crystal & symmetry & functional & largest local spin magnetic moment μ$_{spin}$ [μ_B] \\
\hline
OsHBr$_6$ & C2/m, monoclinic & mBEEF & 1.804 \\